Calculated properties

AgIn2Cu3 [No. 38] / GGA-PBEsol / volume 15.6 Å³/atom
Pt2CoGe4 [No. 12] / MACE-MPA-0 (machine-learned potential) (remark: without LO-TO splitting) / highest-frequency Γ mode without LO–TO splitting 225 cm^-1